With PET-OMAD-S (machine-learned potential), we obtain for Al₂GaSb₃ in P3m1 ([0001] axis strained uniaxially by +1.2%) a min. optical phonon freq. at Γ (imag. as negative) of 43.80 cm⁻¹.